Calculated properties

* reaction RuCp2* → Ru(cyclo[CCHCHCHCH])(Cp)* + H* on Ru(0001) precovered with 7.5 NH per nm², 1.59 nm² surface supercell: optB88-vdW//rev-vdW-DF2 (remark: the same calculation in rev-vdW-DF2 missed its lab check on clean surfaces' barriers) forward barrier Ea,fwd, referenced to the adsorbed reactant 0.66 eV
* CH₂CCHCH(ads) on Ir(111): RPBE//rev-vdW-DF2 (remark: the same calculation in rev-vdW-DF2 missed its lab check) formation energy referenced to gas-phase CH₄ and H₂ 4.65 eV
* Al in place of Hf at the 180° domain wall on (110) in polar orthorhombic (Pca21) Hf0.5Zr0.5O2, with the tetragonal pattern reversed and the polar layers in register, cations ordered in planes that alternate along c, charge -1, defect at (0.5, 0.5, 0) of the non-polar parent's cell, one defect per 74 Å² of wall, wall moving with oxygen crossing the cation plane: PBEsol on r2SCAN+rVV10 geometries (remark: not checked against measurements; depends on the cell's width) barrier to domain-wall motion in the defect-free reference, same wall area 0.256 eV
* B1 MgO, (111) film clamped to the lattice of VN, space group R-3m, pseudocubic axes a ≤ b ≤ c: DFT (LDA) (remark: not checked against measurements) a-axis length 4.099 angstrom, b-axis length 4.099 angstrom, cell parameter along the c axis 4.099 angstrom, cell volume divided by the number of formula units 17.20 Å³, largest cell-angle deviation Δθ_max from 90° 1.5 deg